Computed values

r2SCAN predicts that the (100) surface of TiV2In [Fm-3m] has a surface energy of 1.8 J/m².

r2SCAN predicts that LiBr (lithium bromide) [F-43m] has a net magnetic moment of 0.0 μB per atom.

PBEsol predicts that V$_{3}$CrNi$_{8}$ [Fmmm] has a density of 8.60 g/cm³, an energy above competing phases of 30 meV/atom and a states at Fermi level of 0.78 per eV per atom.

r²SCAN linear response, Monte Carlo predicts that AgFe$_{5}$O$_{8}$ [P4$_{3}$32] has a Curie temperature by linear response of 899 K.

r2SCAN gives HfNbCu2 [Pm-3m] a formation energy of 0.0 eV per atom.

rev-vdW-DF2 predicts that C5H4 [Cm] has a formation energy of -0.1 eV per atom.

HSE06 predicts that Cs$_{3}$Ba$_{2}$Mg$_{3}$I$_{13}$ [P6$_{3}$/m] has a calculated least direct gap of 4.74 eV.

LAK predicts that Mg2ZnP2 [P21/m] has a calculated band gap of 1.6 eV.

r2SCAN gives YIrC2 [Amm2] a density of 9.34 g/cm³, a cohesive energy of 7.00 eV/atom and a states at Fermi level of 0.23 per eV per atom.

r2SCAN predicts that ThScAu$_{2}$InSn [P3m1] has a density of 10.68 g/cm³, an energy above competing phases of 76 meV/atom, a cohesive energy of 4.46 eV/atom and a states at Fermi level of 0.21 per eV per atom.

r2SCAN gives ZnHfRuO6 [P-421m] a states at Fermi level of 0.177 per eV per atom.

r2SCAN gives V$_{2}$O$_{5}$ (divanadium pentoxide) [Imm2] a net magnetic moment of 0.0 μB per atom.